- (110)-oriented NbMo surface (Fd-3m): r²SCAN work function 4.46 eV
- (100)-oriented CsCl-type RuSi surface (Pm-3m): r²SCAN work function 4.67 eV